Computed values

corundum-type In2O3 (space group #167), In-site Cu, 25% Cu-doped; WC; net spin moment of the cell: 2 μB; largest spin moment on one atom: 0.921 μB
HfRh4Zn2Al (space group #123), Al-site In, 1 in every 4 substituted; r²SCAN+D3(BJ); density of states within about 0.4 eV of the Fermi level: 0.230 states/eV per atom
ordered Sc0.5In0.5N (space group #1), neutral Cu in an interstitial position, 24-atom host supercell; DFT (r2SCAN); largest shift of a host atom: 0.207 Å
CdZn2S2Se(11-20) surface (space group #160), 5.9-Å-thick slab; DFT (r2SCAN); surface energy: 0.38 J/m2
LiRuBi2O6 (space group #14), neutral Li vacancy, 40-atom host supercell; HISS (remark: not the ground state); theoretical widest gap near the Fermi level: 1.246 eV; theoretical gap between filled and empty levels: 0.000 eV; net spin moment of the cell: 11 μB; largest spin moment on one atom: 1.860 μB
ordered Hf0.5Zr0.5O2 (space group #125); MACE-MPA-0 (machine-learned potential) (remark: doubtful: the cell and its end members may not have kept one structure); energy of mixing from ZrO2 and HfO2 in the P4/nbm structure: 5.976 meV/atom
Ba2Pt2Al(10-10) surface (space group #166), 3.8-Å-thick slab; hybrid DFT (HSE06) (remark: doubtful: it includes the strain energy of another functional's geometry); surface energy: 0.53 J/m2
IrAl3 (space group #63); vdW-DF2; density of states within about 0.2 eV of the Fermi level: 0.218 states/eV per atom
Ag, substitutional Al atom, 1 in every 27 substituted; DFT (r2SCAN); lattice constant a: 4.098 Å; mean distance from the doped site to its 12 nearest neighbours: 2.876 Å; change in volume per atom: -0.324 %
ordered W3Se0.5S1.5 (space group #38); rVV10; formation energy: 0.00 eV/atom
Ni2BiSbAs2 (space group #4); DFT (PBEsol); formation energy: -0.19 eV/atom
LiTaO2(11-20) surface (space group #194), 5.8-Å-thick slab; DFT (PBEsol); surface energy: 2.39 J/m2
ordered Rb0.2Na0.8I(010) surface (space group #12), 6.9-Å-thick slab; hybrid DFT (HSE06); ionization energy: 5.94 eV
ordered GaTe0.5Se0.5 (space group #156), 2D sheet, 3-layer; MS2 (remark: doubtful: the run may have ended in a false, metastable or unconverged electronic or spin state); electron affinity: 3.77 eV
HfSnGe2O8 (space group #65); HISS+SOC; theoretical smallest direct gap: 4.840 eV; hole mass (harmonic mean over directions): 1.466 m_e
CsBiO2 (space group #15), Bi-site Sb, 1 in every 8 substituted; WC (remark: doubtful: it includes the strain energy of another functional's geometry); substitution energy: -0.55 eV